Simulation summary

According to HSE06, ZrMnCu4 (F-43m) has a calculated band gap of 0.0 eV.